At the SCAN+rVV10 level, a neutral H interstitial ($\mathrm{H_{i}}$) in monoclinic ordered YSc$_{0.5}$Ga$_{0.5}$N$_{2}$ [No. 12] (32-site supercell, all Δμ = 0 relative to the elemental phases) (remark: doubtful: it includes the strain energy of another functional's geometry) shows an energy of formation of 0.4 eV.
At the r2SCAN level, a neutral La vacancy ($\mathrm{V_{La}}$) (next to 3 As, 1 Se and 2 Te) in triclinic La$_{6}$As$_{3}$TeSe$_{2}$ [No. 2] (36-site supercell, all Δμ = 0 relative to the elemental phases) shows an energy of formation of 3.3 eV.
According to r2SCAN+SOC, a neutral Sn vacancy ($\mathrm{Vac_{Sn}}$) in tetragonal SnV$_{3}$ [No. 123] (V-rich environment, 32 atoms per supercell) (remark: doubtful: it includes the strain energy of another functional's geometry) has an energy of formation of 3.1 eV.
According to HSE06, a neutral Ag vacancy (site 1 of 2) in FeAg2ZnO4 [P2/m] (32-atom cell, from the pure elements) (remark: doubtful: it includes the strain energy of another functional's geometry) has an energy of formation of 2.1 eV.
At the HSE06 level, a neutral N-on-C antisite defect ($\mathrm{N_{C}}$) in trigonal Hf$_{3}$C$_{2}$N [No. 164] (54-site supercell, all Δμ = 0 relative to the elemental phases) (remark: doubtful: it includes the strain energy of another functional's geometry) shows an energy of formation of -1.6 eV.
At the AM05 level, a neutral H vacancy ($\mathrm{V_{H}}$) in orthorhombic LiH$_{2}$AsOF$_{6}$ [No. 74] (44-site supercell, all Δμ = 0 relative to the elemental phases) (remark: doubtful: it includes the strain energy of another functional's geometry) shows an energy of formation of 3.6 eV.
At the r2SCAN level, a neutral Cu vacancy in RbCu2Br3 [Cmcm] (24-atom cell, from the pure elements) shows an energy of formation of 0.0 eV.
At the LDA level, a neutral H interstitial ($\mathrm{H_{i}}$) in trigonal ZnMg$_{2}$O$_{3}$ [No. 164] (24-site supercell, all Δμ = 0 relative to the elemental phases) (remark: doubtful: it includes the strain energy of another functional's geometry) shows an energy of formation of 2.8 eV.
At the r2SCAN level, a neutral Li interstitial ($\mathrm{Li_{i}}$) in monoclinic Al$_{6}$PAs$_{3}$Sb$_{2}$ [No. 6] (24-site supercell, all Δμ = 0 relative to the elemental phases) shows an energy of formation of 0.5 eV.
According to r2SCAN, a neutral As vacancy ($\mathrm{V_{As}}$) (site 3 of 3) in orthorhombic Al$_{6}$PAs$_{5}$ [No. 21] (48-site supercell, all Δμ = 0 relative to the elemental phases) has an energy of formation of 4.5 eV.
According to MS1, the neutral Y self-interstitial ($\mathrm{Y_{i}}$) in hexagonal Pd$_{2}$YSi [No. 194] (32-site supercell, all Δμ = 0 relative to the elemental phases) (remark: doubtful: it includes the strain energy of another functional's geometry) has an energy of formation of 1.7 eV.
At the SevenNet-l3i5 (machine-learned potential) level, a neutral Rh-on-Cu antisite (site 3 of 3) in Rh3Cu5 [R-3m] (32-atom cell, Cu-rich) shows an energy of formation of -0.1 eV.
At the PBEsol level, a neutral Ni vacancy ($\mathrm{V_{Ni}}$) (next to 5 Co and 7 Ni) in orthorhombic Ni$_{5}$Co$_{7}$ [No. 25] (Ni-rich environment, 36 atoms per supercell) shows an energy of formation of 1.9 eV.
At the PBEsol level, a neutral Zn vacancy ($\mathrm{V_{Zn}}$) in tetragonal ZnSc$_{2}$Y [No. 99] (32-site supercell, all Δμ = 0 relative to the elemental phases) shows an energy of formation of 1.4 eV.
According to HSE06, a neutral Zn vacancy (site 1 of 3) in CdZn3S3Te [Cm] (32-atom cell, from the pure elements) (remark: doubtful: it includes the strain energy of another functional's geometry) has an energy of formation of 3.4 eV.
According to HSE06, a neutral Cd vacancy in MgCdZn4S6 [R3m] (48-atom cell, from the pure elements) (remark: doubtful: it includes the strain energy of another functional's geometry) has an energy of formation of 4.8 eV.
At the r2SCAN+rVV10 level, a neutral Te-on-Cu antisite defect ($\mathrm{Te_{Cu}}$) in tetragonal BiCu$_{2}$LaO$_{2}$Te$_{2}$ [No. 99] (32-site supercell, all Δμ = 0 relative to the elemental phases) (remark: doubtful: it includes the strain energy of another functional's geometry) shows an energy of formation of 2.0 eV.
At the HSE06 level, a neutral Ag vacancy ($\mathrm{V_{Ag}}$) in cubic BiSnAg$_{4}$ [No. 216] (24-site supercell, all Δμ = 0 relative to the elemental phases) (remark: doubtful: it includes the strain energy of another functional's geometry) shows an energy of formation of 0.5 eV.
At the HSE06 level, a neutral Al-on-Ga antisite defect ($\mathrm{Al_{Ga}}$) in trigonal Al$_{6}$Ga$_{2}$Co [No. 157] (54-site supercell, all Δμ = 0 relative to the elemental phases) (remark: doubtful: it includes the strain energy of another functional's geometry) shows an energy of formation of 0.3 eV.
At the PET-OMat-S (machine-learned potential) level, a neutral H vacancy ($\mathrm{V_{H}}$) in tetragonal antiperovskite Li$_{2}$HOCl (40-site supercell, all Δμ = 0 relative to the elemental phases) (remark: doubtful: it includes the strain energy of another functional's geometry) shows an energy of formation of 2.7 eV.
At the r2SCAN level, a neutral Al vacancy ($\mathrm{V_{Al}}$) (5-fold site) in tetragonal Al$_{3}$GaLa [No. 107] (45-site supercell, all Δμ = 0 relative to the elemental phases) shows an energy of formation of 0.5 eV.
At the HSE06 level, a neutral N vacancy defect (Vac(N)) (next to 1 Mo and 5 Ta) in Ta2MoAlN2 [No. 11] (24-atom supercell, referenced to the pure elements) (remark: doubtful: it includes the strain energy of another functional's geometry) shows an energy of formation of 2.4 eV.
At the r2SCAN level, a neutral C vacancy (site 3 of 3) in Ti3Nb2Al2C3 [R3m] (40-atom cell, from the pure elements) shows an energy of formation of 3.3 eV.
At the LDA level, a neutral Bi-on-Zr antisite defect ($\mathrm{Bi_{Zr}}$) (next to 3 Bi, 2 Ga and 10 Zr) in hexagonal Bi$_{3}$Ga$_{3}$Zr$_{10}$ [No. 189] (32-site supercell, all Δμ = 0 relative to the elemental phases) (remark: doubtful: it includes the strain energy of another functional's geometry) shows an energy of formation of 1.6 eV.